First-principles data

Within r²SCAN+rVV10, the reaction O-SiMe3* + H2O → O-H* + SiMe3(OH) (inhibitor's displacement; following O-H* + SiMe3(NMe2) → O-SiMe3* + HNMe2; the grafted Si is bonded to one O of the surface) on α-cristobalite SiO2(101) with single silanols (one OH per surface Si) at 4.9 per nm² (A = 1.63 nm² per surface cell) (remark: not checked against measurements) is found to have a precursor-state adsorption energy before reaction (negative = bound) of -0.69 eV, an E_rxn (separated products vs. separated reactants) of 0.48 eV, an energy of the adsorbed products relative to the separated reactants, before desorption of -0.43 eV and a product desorption energy of 0.91 eV.
Within DFT-r2SCAN, a Zn atom (bonded to 4 O; 3.66 Å from the defect) at interstitial H (charge +1; as a hydroxyl; nearest metals In at 2.6 Å, In at 2.6 Å, In at 2.8 Å, Ga at 3.3 Å and In at 3.3 Å) in amorphous InGaZnO4 (remark: not checked against measurements; a learned potential made the glass; without the cell's charged background, about 0.2 eV higher per unit of positive charge; with the core hole its sign may differ) is found to have a Zn 1s BE shift (initial state only) vs. mean Zn BE of the defect-free film of 0.06 eV and an initial-state Zn 1s core-level shift (CLS) from the same atom's binding energy in the pristine structure of 0.03 eV.
Within RPBE, a cluster of 3 Ir atoms on the bare TiN(100) surface (minimum-energy configuration found, non-reacted with the surface) (remark: the same calculation in r2SCAN+rVV10 missed its lab check) is found to have a cluster binding energy per atom vs. separated adatoms on the surface (positive = bound) of 0.85 eV, a reaction energy for cluster(N) → cluster(N−1) + isolated adatom, all adsorbed of 1.72 eV, a formation energy per atom relative to the bulk metal of 1.78 eV and an Eb/n relative to isolated gas-phase atoms (positive = bound) of 4.75 eV.
Within RPBE//r²SCAN+rVV10, the reaction Al(Me2amd)3* + 3 H* (on O) → Al vacancy holding 3 H + Al(Me2amd)3(g) (Me2amd = N,N'-dimethylacetamidinate) at a top Al atom (originally bonded to 3 O) on clean α-Al2O3(0001) (surface area of 1.37 nm² per cell) (remark: not checked against measurements; a state may be metastable) is found to have an E_des(etch product) of 0.40 eV.
SiF-covered Rh(111) (in-plane cell area 1.01 nm²) was studied in RPBE//rev-vdW-DF2, where its E_f/adsorbate (mean) at 1.0 per nm², gas references HF, SiH4 and H2 equals -2.58 eV, its E_f/adsorbate (mean) at 4.0 per nm², gas references HF, SiH4 and H2 equals -2.57 eV, its E_f/adsorbate (mean) at 6.0 per nm², gas references HF, SiH4 and H2 equals -2.54 eV, its E_f/adsorbate (mean) at 7.9 per nm², gas references HF, SiH4 and H2 equals -2.49 eV, its E_f/adsorbate (mean) at 9.9 per nm², gas references HF, SiH4 and H2 equals -2.29 eV and its E_f/adsorbate (mean) at 12.9 per nm², gas references HF, SiH4 and H2 equals -1.81 eV.
aqueous [CoF3(H2O)3] (octahedral, singlet) was studied in B3LYP-D4/C-PCM with 12 explicit outer waters, where its Co–F bond length (avg.) equals 1.869 Å, its average cobalt–water bond length equals 1.922 Å, its number of H-bonds donated by the solute to the outer waters equals 6 and its number of hydrogen bonds donated to the solute by outer-shell water molecules equals 6.
Within transition-state theory with Eckart tunneling on PW6B95-D3(BJ)//ωB97X-D3(BJ), the gas-phase oxidative-addition pathway from Ir(CH2CHCH2)(CO)3 + NH3 to IrH(CH2CHCH2)(NH2)(CO)3 (remark: the same calculation in ωB97M-V missed its lab check on rates; may be far slower at low pressure) is found to have a log₁₀[k∞(100 °C)/(cm³ molec⁻¹ s⁻¹)] of -39.3, a log₁₀[k∞(200 °C)/(cm³ molec⁻¹ s⁻¹)] of -33.8, a log₁₀[k∞(300 °C)/(cm³ molec⁻¹ s⁻¹)] of -30.1 and a log₁₀[k∞(400 °C)/(cm³ molec⁻¹ s⁻¹)] of -27.5.
Within DFT-r2SCAN, the Al vacancy at the threading mixed (a+c) dislocation in AlN (space group P63mc) (Burgers vector 1/3⟨11-23⟩, line along [0001], glide plane (1-100), lowest core structure found, one defect per 10.0 Å of line) (remark: not checked against measurements) is found to have a charge transition level ε(+1/0) at the dislocation core, relative to the bulk VBM of 1.26 eV, a charge transition level ε(0/-1) at the dislocation core, relative to the bulk VBM of 1.40 eV, a charge transition level ε(-1/-3) at the dislocation core, relative to the bulk VBM of 3.01 eV, a bulk defect level (+1/0) above Ev of 0.36 eV, a bulk defect level (0/-1) above Ev of 1.51 eV and a bulk defect level (-1/-2) above Ev of 1.90 eV.
Within ωB97M-V//ωB97X-D3(BJ), the dissociation of rearranged CHFI2⁺ into CHI2⁺ and F in the gas phase (remark: not checked against measurements) is found to have a dissociation energy at 0 K of 2.99 eV.
the gas-phase reaction BMe2(Me-amd) → BMe2 + Me-amd (Me-amd: N,N'-dimethylacetamidinato) was studied in ωB97M(2)//PBE0-D3(BJ) (remark: not checked against measurements), where its DH_298 (bond dissociation enthalpy) equals 506.9 kJ/mol.
I on a lattice site in Ir (space group Fm-3m) was studied in r²SCAN + defect scattering theory, where its Δρ0/c in the dilute limit equals 5.65 μΩ cm per at.%.
Within ωB97M-V/SMD//B3LYP-D4 with no outer waters, the aqueous conversion of [Ti(C2H4NO2)2(OH)2] (distorted octahedral, singlet, ligand bound by 2 amine N and 2 carboxyl O) to [TiO(C2H4NO2)(C2H5NO2)(OH)] (trigonal bipyramidal, singlet, ligand bound by 1 amine N and 2 carboxyl O, protonated at amine N) (balanced by liquid water; ligand, in any protonation state: glycinate) (remark: not checked against measurements) is found to have a standard Gibbs free energy change at 25 °C of 16.3 kJ/mol.